First-principles data

Within r2SCAN, fluorine diffusion along the Σ5 (310)[001] symmetric tilt grain boundary in fcc iridium (remark: this method missed its lab check) is found to have a F–V pair migration energy along [001] (Ir sites) of 1.66 eV, a F–V pair migration energy along [1-30] (Ir sites) of 1.62 eV, an activation energy for migration of interstitial F along [001] of 2.25 eV and an activation energy for migration of interstitial F along [1-30] of 1.38 eV.